First-principles data

crystal  case  functional  remark  ΔE_seg (reference: solute at its most stable site in bulk Cu, negative = favourable) [eV]
interstitial F at the asymmetric 52.2° grain boundary (3 -4 0)/(2 -11 10) (Σ75) in fcc Cu  site ranked 2 of 62 from the most stable by a learned potential, 1.04 solute atoms per nm²  RPBE  not checked against measurements; the solute changed the boundary's structure  -0.93